[PBEsol] anatase TiO2 co-doped with 1 In and 1 P on Ti sites per 8 formula units, fully optimized lattice, most stable atomic arrangement found (remark: the same calculation in r2SCAN+rVV10 missed its lab check; these methods wrongly put other TiO2 phases below rutile): total energy referenced to the rutile polymorph = -74.3 meV per formula unit
[HSE06 + transition-state theory with a kT/h prefactor] an O vacancy near the interface of amorphous Al2O3 on amorphous In3GaZn2O8, 0.4 Å into the amorphous Al2O3 from interface 2, total charge +1, reaction: H in the O vacancy → the vacancy + H on a nearby anion (remark: one path at one site in one model; the products have a lower arrangement; not checked against measurements): log10 of the ZPE-corrected reverse rate constant in s⁻¹ at 125 °C = 8.1, log10 of the ZPE-corrected reverse rate constant in s⁻¹ at 400 °C = 10.3
[PBEsol] TiO2 in its anatase form, (001) film strained 50% of the way to the lattice of SrRuO3, space group I41/amd, the ideal anatase cell's axes a ≤ b, single domain at 0 K and fixed strain (remark: the same calculation in r2SCAN+rVV10 missed its lab check): average total (electronic + ionic) dielectric constant = 86.0, zero-frequency dielectric constant for E ⊥ film plane = 28.5, static dielectric constant along a = 115, b-axis static dielectric constant = 115, static εr along c = 28.5
[B2GP-PLYP-D3(BJ)//ωB97X-D3(BJ)] gas-phase ion-pair formation e⁻ + OH → O⁻ + H⁺ + e⁻ (remark: not checked against measurements): minimum energy thermochemically required for the reaction at 0 K = 16.47 eV
[r²SCAN-D4//ωB97X-D3(BJ)] electron-impact ion-pair formation from gas-phase Pt(CO)3(NH3) producing Pt(CO)3⁻ and NH3⁺ (remark: not checked against measurements): minimum energy thermochemically required for the reaction at 0 K = 8.62 eV
[harmonic transition-state theory on rev-vdW-DF2] the reaction Co(iPr-amd)2* → Co(iPr-amd)* + iPr-amd* on Si-terminated CoSi2(111), iPr-amd: N,N'-diisopropylacetamidinate (remark: this method missed its lab check on barriers; the barrier may be far too high, as the path may not begin at the reactant's lowest pose; DFT didn't follow the whole path): log10 of the forward rate coefficient in s⁻¹ at 200 °C = 1.9, log10 of the forward rate coefficient in s⁻¹ at 300 °C = 4.0, log10 of the forward rate coefficient in s⁻¹ at 400 °C = 5.4, base-10 logarithm of the per-site reverse rate constant in s⁻¹ at 300 °C and unit coverages = -19.7, log10 of the reaction probability per gas-surface collision at 300 °C = 0.0
[CCSD(T)//ωB97X-D3(BJ)] the gas-phase dissociative ionization e⁻ + Ga(AsH3) → Ga + AsH3⁺ + 2 e⁻ (remark: not checked against measurements): minimum energy thermochemically required for the reaction at 0 K = 9.79 eV
[transition-state theory on ωB97M-V//r²SCAN+rVV10] a-Ta2O5 (4.7 OH/nm²), tricarbonyl(cycloheptatriene)molybdenum adsorbed, surface cell area 1.27 nm², p = 10 Pa (remark: not checked against measurements; one patch of a glass that a learned potential made; the slab has a lower form): log10 θ_mol,eq (fractional, non-reactive) at 250 °C = -1.9
[HSE06 ΔSCF on r²SCAN geometries] amorphous In-Ga-Zn oxide (In:Ga:Zn = 4:2:3), Zn atom (neighbours O at 1.92, 1.98, 2.13 and 2.29 Å; H at 1.69 Å; nearest metal Ga at 2.99 Å; 1.69 Å from the defect) at interstitial H (charge -1; as H on metal; nearest metals Zn at 1.7 Å, In at 2.0 Å, Ga at 2.5 Å, Zn at 3.0 Å and In at 3.1 Å) (remark: not checked against measurements; a learned potential made the glass; usually not the lowest form at this charge; includes a lasting rearrangement of the glass; without the cell's charged background, about 0.2 eV higher per unit of positive charge): XPS chemical shift ΔEb of the Zn 2p level relative to its mean in the defect-free film = -0.07 eV
[HSE06 on r²SCAN geometries] amorphous indium-zinc oxide (1:2 In:Zn), Zn atom (neighbours O at 1.89, 1.93 and 1.97 Å; nearest metal Zn at 2.81 Å; 2.72 Å from the defect) at an O vacancy (charge +2; the missing O was bonded to 1 In and 3 Zn; nearest metals Zn at 2.0 Å, Zn at 2.2 Å, In at 2.4 Å, Zn at 2.7 Å and Zn at 3.3 Å) (remark: such values missed their lab check; a learned potential made the glass; includes a lasting rearrangement of the glass): electric quadrupole interaction constant C_Q(⁶⁷Zn) = 48.7 MHz, electric-field-gradient (EFG) asymmetry η = 0.56
[r²SCAN with HSE06 band edges] wurtzite GaN (P63mc), Ni on Ga's site, in the growth that favours it most, with chemical potentials relative to the elements of -0.66 eV for Ni and -0.27 eV for Ga (remark: not checked against measurements): formation energy (charge 0, Fermi level at VBM) = 3.25 eV, formation energy (charge -1, Fermi level at VBM) = 5.37 eV, formation energy (charge -2, Fermi level at VBM) = 9.55 eV, ΔHf (EF = E_VBM + Eg/2) = 3.25 eV
[r²SCAN+rVV10] a free-standing (101) film of 5 cation layers cut from tetragonal (P42/nmc) Hf0.5Zr0.5O2, indexed on a 3.6 × 3.6 × 5.2 Å cell, Hf and Zr in alternate planes, with 4 × (O added as a peroxide) on each face per 45 Å² cell (remark: not checked against measurements; it may have no barrier to the lower form; only metastable): mean bond length of peroxide O bound to 3 cations (at the face with the higher vacuum level) = 2.28 Å, mean Bader charge of peroxide O bound to 3 cations (at the face with the higher vacuum level) = -0.71 e
[PBEsol] isolated Ir adatom on Ir(111) with 0.25 ML Cl (remark: not checked against measurements; a lower site may have been missed; the adatom is metastable, as it's lower once it enters or rearranges the surface; it may sink or react before it hops; the added element's arrangement is assumed): hopping diffusion barrier E_hop along the lowest-barrier direction = 0.358 eV
[r²SCAN ΔSCF] amorphous ZrO2 between Pt(111) electrodes, Zr atom (bonded to 7 O at 2.06 to 2.40 Å; 4.8 Å into the amorphous ZrO2 from the electrode's outer plane) in a stack (remark: atoms' shifts narrowly missed their lab check; one small model of the interface; the shift's zero is unsure by a few tenths of an eV): Zr 3d peak shift toward higher binding energy from the average position in a-ZrO2 at 3 to 5.5 Å from the metal surface = 0.11 eV
[r²SCAN on HSE06 geometries] α-Al2O3 (R-3c), substitutional phosphorus impurity at the oxygen site, charge 0, spin 1/2, about C2 symmetry, nucleus: O with 4 Al at 1.87 to 1.98 Å, 2.76 Å from the atom with the most spin, mean of 2 alike (remark: in a test radical the isotropic part was over 25% off the all-electron value): isotropic ¹⁷O HFCC = -47.9 MHz, ¹⁷O anisotropic HFCC A_aniso (A∥ = A_iso + 2A_aniso) = -9.43 MHz
[ωB97M-V//ωB97X-D3(BJ)] gaseous Ti(NH2)2(NMe2)2, name: diamidobis(dimethylamido)titanium: N 2p character of the vertically ionized orbital = 70 %, H 1s character of the vertically ionized orbital = 17 %, Ti 3d character of the vertically ionized orbital = 9 %, RMS radius of the orbital vacated by vertical ionization = 1.7 angstrom
[r²SCAN+rVV10] CO2 on NH-terminated TiN(111), with 1 ML NH in the next-layer N sites, coverage 1.08 per nm², reacted: CHNO2 (with NH from the surface, on Ti) (remark: not checked against measurements; an idealized termination; other products may be lower): reactive chemisorption energy, gas-phase reference (negative = exothermic) = -0.45 eV
[r²SCAN+rVV10] substrate-free 1L 2H-MoSe2 containing an intralayer Si interstitial (remark: the same atoms are lower as another defect; not checked against measurements): formation energy when neutral (from diamond-structure Si) = 3.21 eV
[r²SCAN] substitutional O at the N site in an amorphous HfO2 stack between TaN(001) electrodes, in the interfacial atomic layer of the electrode at interface 1, 1 Hf and 5 Ta nearest neighbours, areal density 8.0×10¹³ cm⁻² (remark: one site in one model; not checked against measurements): formation energy at the metal gate Fermi level, chemical potentials from O2 and N2 molecules = -0.99 eV
[scalar-relativistic r²SCAN] single gas-phase pair of neutral Zr and Sb atoms, lowest-energy spin-unrestricted solution found (remark: spin-contaminated, so the true ground state's may differ): N↑ − N↓ at 1.2 Å separation = 1
[r²SCAN+rVV10] Gd in place of Hf at the 180° domain wall on (100) in polar orthorhombic (Pca21) Hf0.5Zr0.5O2, with the tetragonal pattern reversed and the polar layers in register, cations ordered in planes that alternate along c, charge -1, defect at (0, 0, 0) of the non-polar parent's cell, one defect per 51 Å² of wall: shortest bond length of Gd at its most favourable position at the domain wall = 2.17 angstrom, net Bader charge of Gd at its preferred position at the wall = 2.20 e, minimum Gd bond length in the lower-energy domain = 2.17 angstrom, Bader charge of Gd in its preferred domain = 2.20 e
[TASK on r²SCAN+rVV10 geometries] 2H-stacked WSe2 (P63/mmc) in which phosphorus substitutes for 1.56% of the selenium atoms (impurity density 5.0×10²⁰ cm⁻³), bulk layered material, ordered neutral dopants, lattice constants fixed at pristine r2SCAN+rVV10 values, SOC neglected (remark: not checked against measurements): shift of the valence band maximum on doping, referenced to the host atomic cores = 0.094 eV, unfolded spectral weight of the valence band maximum = 92 %, VBM weight on P = 3.7 %, conduction-band shift ΔEc relative to the undoped crystal, aligned at the host cores = 0.023 eV, retained spectral weight at the conduction band minimum (CBM) = 98 %, P character at the bottom of the conduction band = 0.2 %
[PBEsol] Co ad-cluster of 3 atoms on Ti(0001), minimum-energy surface-parallel geometry (remark: includes a change of the slab's own moment; the program warned about an electronic state; the slab's magnetism may be an artefact; its magnetic state differs between methods): shortest intracluster Co–Co distance = 2.51 angstrom, distance to the nearest surface Ti atom = 2.18 angstrom, net Hirshfeld spin moment of the cluster = 0.0 μ_B, adhesion energy of the cluster to the support, without cluster relaxation energy (positive = attractive) = 13.05 eV
[r²SCAN on HSE06 geometries] wurtzite ZnO (P6_3mc), substitutional copper impurity at the zinc site, charge +1, spin 1, about C1 symmetry, nucleus: Zn with 4 O at 1.95 to 2.04 Å, 3.27 Å from the atom with the most spin: ⁶⁷Zn quadrupolar coupling constant CQ = 10.5 MHz, spin-up minus spin-down electron count in the atom's Voronoi cell = 0.008 electrons
[LAK with a full core hole on r²SCAN geometries] amorphous InGaZnO4, O atom (neighbours Zn at 1.99 Å (which has 4 O), In at 2.01 Å (5 O), In at 2.18 Å (6 O); 3.32 Å from the defect) at an O vacancy (charge 0; the missing O was bonded to 1 In and 3 Zn; nearest metals Zn at 1.6 Å, In at 1.7 Å, Zn at 1.8 Å, Zn at 2.8 Å and Zn at 3.3 Å), 1 eV broadening, energy scale calibrated to ZnO's measured peak (remark: such values missed their lab check; a learned potential made the glass; includes a lasting rearrangement of the glass): O K-edge absorption onset at a cross section of 0.25 Mb = 530.72 eV, centre of gravity of the oxygen K-edge X-ray absorption spectrum over 528–548 eV = 538.30 eV, 1st peak energy in O K-XANES (of 4 peaks) = 532.6 eV, O K-edge NEXAFS peak energy (2nd peak out of 4) = 535.1 eV, O K-edge XANES peak position (peak 3 of 4) = 537.4 eV, energy of the 4th of 4 peaks in the oxygen K-edge X-ray absorption spectrum = 539.4 eV
[ωB97X-D3(BJ)] gaseous LuBr2⁺, singlet, cation of: lutetium dibromide: vibrational wavenumber in the harmonic approximation (mode 1 out of 3, lowest first) = 56 cm-1, vibrational wavenumber in the harmonic approximation (mode 2 out of 3, lowest first) = 277 cm-1, vibrational wavenumber in the harmonic approximation (mode 3 out of 3, lowest first) = 299 cm-1
[r²SCAN ΔSCF on HSE06 geometries] monoclinic HfO2(001) film on an amorphous SiO2 substrate, O atom (bonded to 1 Si at 1.62 Å and 1 Hf at 1.98 Å with an angle of 139°; bonded to the added Hf; 2.4 Å into the amorphous SiO2 from the interface) at interstitial Hf (charge 0; 1.1 Å into the amorphous SiO2 from the interface) in a stack (remark: atoms' shifts narrowly missed their lab check; one small model of the interface; includes a wider rearrangement of the stack; atoms move off their sites; includes this model's interface dipole): ΔBE of O 1s (reference: mean line inside monoclinic HfO2, defect absent) = 0.12 eV
[rev-vdW-DF2] (110) face of bare tungsten, ordered monolayer of the phosphonic acid C2H7O3P (R-PO(OH)2 → RPO3H* + ½ H2, R = ethyl) (remark: not checked against measurements; a small difference, which magnifies errors): differential reaction energy per molecule from 3.54 to 4.04 molecules/nm² (negative = favorable) = -2.9 eV, differential reaction energy per molecule from 4.04 to 4.72 molecules/nm² (negative = favorable) = -3.6 eV
[PBEsol] single Al vacancy at the Al-terminated P6/mmm-Zr4Al3(0001) surface, most stable termination, unreconstructed (remark: not checked against measurements): 300 °C effective formation energy referred to the bulk crystal at stoichiometry = 1.23 eV
[r²SCAN+rVV10] one Au adatom on defective free-standing monolayer 1T-PtSe2 (one Pt vacancy) (remark: not checked against measurements; a trap on the path costs more to leave; leaving the opening costs more; this method shows no barrier at that structure): penetration barrier from above, relative to the landing site = -0.02 eV
[HSE06] regular Si-Si bond near the nitrided SiO2/Si(001) interface, 1.2 Å into the Si from interface 1, total charge 0, reaction: Si-Si + H2O → Si-OH + H-Si (remark: one path at one site in one model; not checked against measurements): initial-state energy relative to the isolated neutral site and gas-phase H2O = -0.16 eV, TS energy referenced to the separated reactants, neutral site and gas-phase H2O = 1.99 eV, energy of the final state with respect to the neutral site plus free H2O = 0.52 eV
[r²SCAN] Cu (Fm-3m), decohesion between adjacent (211) planes (remark: this method missed its lab check; leaves out plastic flow and lattice trapping): lowest mode-I Griffith critical stress intensity KG among all crack-front directions = 0.78 MPa m^0.5, Griffith fracture toughness K_Ic (max. over crack front orientations) = 0.82 MPa m^0.5